Simulation summary

Formula	Symmetry	Case	Method	Remark	Calculated band gap [eV]	measured
MnSiO3	Pmma	-	r2SCAN	not the ground state	1.2	-
CsSiSe3	P-1	-	PBEsol	-	1.5	-
Sb$_2$Se$_2$Te	No. 166	at a pressure of 1.5 GPa	HSE06+D3(BJ)	-	0.5	-
rhenium carbide (Re$_3$C)	No. 187	-	r2SCAN	-	0.0	-
Y2O2Se	P-3m1	+1.2% biaxial strain in the (0001) plane	DD-RSH-CAM	-	3.9	-
LiNaSeO$_4$	No. 82	-	HSE06	-	6.2	-
Cu3Al2NiO6	C2/m	-	PBEsol	doubtful: it relaxed to a cell whose proportions differ from the given one's by over 8%	0.0	-
TiCd$_2$Se$_2$S$_2$	No. 42	-	TASK	-	1.8	-
CdCuAgSiSe$_4$	No. 82	-	SCAN0	-	2.3	-
intermetallic Nb$_2$Mn$_3$Sn	No. 166	with the lattice vectors of Nb$_2$Mn$_3$Ge	HISS	-	0.0	-
Ge (germanium)	No. 11	-	BLYP	-	0.0	-
PbTe (lead telluride)	No. 194	-	HSE06	-	1.5	PbTe (rock-salt, Fm-3m): band gap = 0.3 eV
strontium silver selenide (Sr$_2$Ag$_2$Se$_3$)	No. 12	-	HSE06	-	1.8	-
GaAl3N3P	Amm2	at 3 GPa	HSE12s	-	0.3	-
intermetallic NbCo$_5$	No. 65	-	HSE06	doubtful: the cell isn't fully relaxed	0.0	-
tetragonal diiron boride	No. 140	-	HISS	-	0.0	band gap = 0 eV (a metal, no gap)
Ga$_2$Si$_2$O$_7$	No. 12	-	r2SCAN+D3(BJ)	-	4.6	-
cobalt silicide (Co$_3$Si$_2$)	No. 166	with the lattice vectors of Co$_3$Ge$_2$	HSE06	-	0.0	-
intermetallic OsGa$_3$	No. 136	at a pressure of 3 GPa	LDA	-	0.6	-
intermetallic Pt$_2$AuCu	No. 123	-	LDA	-	0.0	-
C11b Cr2Al	I4/mmm	-1% uniaxial strain along [100]	HSE12	-	0.0	-
hafnium titanium tin carbide (HfTi$_2$SnC$_4$)	No. 156	-	HISS+SOC	-	1.6	-
yttrium scandium gallium nitride (Y$_2$ScGaN$_4$)	No. 47	-	r2SCAN	-	0.9	-
intermetallic RePt$_2$	No. 63	-	LDA	-	0.0	-